the Ti10O19 (011) surface (P-1, triclinic) was studied in r²SCAN, where its work function equals 4.23 eV.
Within r²SCAN, the Zr3As (210) surface (P42/n, tetragonal) is found to have a work function of 3.22 eV.
Within r²SCAN, the BaEuO2 (10-14) surface (R-3m, rhombohedral) is found to have a work function of 2.24 eV.
Within r2SCAN+rVV10, the (310) surface of KWO3 (Pm-3m) is found to have a work function of 3.31 eV.
The (111) surface of HfGa (Cmcm) was studied in PBEsol, where its work function equals 4.49 eV.
the La4NiN2 (012) surface (Cmcm, orthorhombic) was studied in r²SCAN, where its work function equals 2.94 eV.
the Mg2Ni3Ga (0001) surface (R-3m, rhombohedral) (ISPIN = 1) was studied in r²SCAN, where its work function equals 3.74 eV.
Within PBEsol, the TiVAl2 (100) surface (I4/mmm, tetragonal) is found to have a work function of 4.24 eV.